MgCaBaTe3 (Cmcm), neutral Ca-on-Mg antisite, 36-atom cell / HSE06 hybrid DFT / average outward breathing displacement of the defect's nearest neighbours: 0.163 Å / maximum host-atom displacement: 0.188 Å
Ni8Sb (I4/mmm), neutral Ni vacancy (next to 10 Ni and 2 Sb), 27-atom cell / r2SCAN meta-GGA / average outward breathing displacement of the defect's nearest neighbours: -0.022 Å / maximum host-atom displacement: 0.099 Å
Ti3HfC2Si2 (Pm), neutral Si vacancy (10-fold site), 32-atom cell / r2SCAN meta-GGA / average outward breathing displacement of the defect's nearest neighbours: -0.061 Å / maximum host-atom displacement: 0.292 Å
YCu3P2 (P-1), neutral Y vacancy, 24-atom cell / GGA-PBEsol / average outward breathing displacement of the defect's nearest neighbours: -0.021 Å / maximum host-atom displacement: 0.080 Å
Hf2NbCr2C5 (R3m), neutral Nb-on-Hf antisite (site 1 of 2), 40-atom cell / GGA-PBEsol (remark: doubtful) / average outward breathing displacement of the defect's nearest neighbours: -0.032 Å / maximum host-atom displacement: 0.237 Å
MgCd6ZnSe8 (I-4m2), neutral Se vacancy (next to 3 Cd and 1 Mg), 32-atom cell / r2SCAN meta-GGA / average outward breathing displacement of the defect's nearest neighbours: -0.290 Å / maximum host-atom displacement: 0.798 Å
CrMoV2 (Fm-3m), neutral vanadium-on-Cr antisite, 32-atom cell / r2SCAN meta-GGA / average outward breathing displacement of the defect's nearest neighbours: 0.028 Å / maximum host-atom displacement: 0.028 Å
SnGeSi4 (P3m1), neutral Ge vacancy (next to 1 Ge and 3 Si), 36-atom cell / r2SCAN meta-GGA / average outward breathing displacement of the defect's nearest neighbours: -0.600 Å / maximum host-atom displacement: 2.150 Å
La2PdCu3Ge4 (P-4m2), neutral Cu vacancy (5-fold site), 30-atom cell / r2SCAN meta-GGA / average outward breathing displacement of the defect's nearest neighbours: -0.083 Å / maximum host-atom displacement: 0.152 Å
AgRb2Br3Cl (Amm2), neutral Ag vacancy, 28-atom cell / r2SCAN meta-GGA / average outward breathing displacement of the defect's nearest neighbours: 0.477 Å / maximum host-atom displacement: 0.543 Å
Cd3Mg2Te5 (Cm), neutral Mg vacancy (site 2 of 2), 30-atom cell / r2SCAN meta-GGA / average outward breathing displacement of the defect's nearest neighbours: -0.178 Å / maximum host-atom displacement: 0.229 Å
ThNAt (P4/nmm), neutral N vacancy, 24-atom cell / r2SCAN+D3(BJ) / average outward breathing displacement of the defect's nearest neighbours: 0.048 Å / maximum host-atom displacement: 0.059 Å
Pt2Ta5Ti (P-4m2), neutral Ti vacancy, 32-atom cell / r2SCAN meta-GGA / average outward breathing displacement of the defect's nearest neighbours: -0.022 Å / maximum host-atom displacement: 0.137 Å
SnGaCuSe4 (I-4), neutral Ga-on-Sn antisite, 35-atom cell / r2SCAN meta-GGA / average outward breathing displacement of the defect's nearest neighbours: -0.133 Å / maximum host-atom displacement: 0.134 Å
Pb2CdTe3 (Immm), neutral Te-on-Pb antisite, 30-atom cell / r2SCAN meta-GGA / average outward breathing displacement of the defect's nearest neighbours: -0.021 Å / maximum host-atom displacement: 0.213 Å
FeB2O4 (C2/c), neutral O vacancy (4-fold site), 28-atom cell / HSE06 hybrid DFT (remark: not the ground state) / average outward breathing displacement of the defect's nearest neighbours: 0.228 Å / maximum host-atom displacement: 0.257 Å
NaGeP (P63mc), neutral Ge-on-P antisite, 24-atom cell / r2SCAN meta-GGA / average outward breathing displacement of the defect's nearest neighbours: -0.001 Å / maximum host-atom displacement: 0.084 Å
La3CrAl3Ge2 (P31m), neutral Cr-on-Al antisite, 27-atom cell / GGA-PBEsol (remark: doubtful) / average outward breathing displacement of the defect's nearest neighbours: -0.063 Å / maximum host-atom displacement: 0.089 Å
VZrF6 (I4/mmm), neutral vanadium vacancy, 32-atom cell / r2SCAN meta-GGA / average outward breathing displacement of the defect's nearest neighbours: 0.099 Å / maximum host-atom displacement: 0.113 Å
BiZrSc (I4/mmm), neutral Sc vacancy, 30-atom cell / r2SCAN meta-GGA / average outward breathing displacement of the defect's nearest neighbours: -0.054 Å / maximum host-atom displacement: 0.061 Å
AgAu2 (Cmcm), neutral Ag vacancy, 36-atom cell / r2SCAN meta-GGA / average outward breathing displacement of the defect's nearest neighbours: -0.050 Å / maximum host-atom displacement: 0.088 Å
In2ZnTi9 (P4/mmm), neutral In vacancy, 24-atom cell / r2SCAN meta-GGA / average outward breathing displacement of the defect's nearest neighbours: -0.042 Å / maximum host-atom displacement: 0.069 Å
ReMo3S6Te2 (Pmm2), neutral Te-on-S antisite (site 3 of 3), 24-atom cell / r2SCAN+D3(BJ) / average outward breathing displacement of the defect's nearest neighbours: 0.069 Å / maximum host-atom displacement: 0.111 Å
SnGa3Cu4La2 (P-4m2), neutral Cu-on-Ga antisite (4-fold site), 30-atom cell / r2SCAN meta-GGA / average outward breathing displacement of the defect's nearest neighbours: 0.053 Å / maximum host-atom displacement: 0.094 Å